DFT results

Ti₂Pt₂S₃Se₅ (Pm, #6) | GFN1-xTB (tight binding) | mean density of states in a window of roughly ±0.4 eV centred on EF: 0.962 states/eV per atom
SrIr2B2 (Fddd), C substituting for B, 1 in 12 | r²SCAN+SOC | mean density of states in a window of roughly ±0.4 eV centred on EF: 0.192 states/eV per atom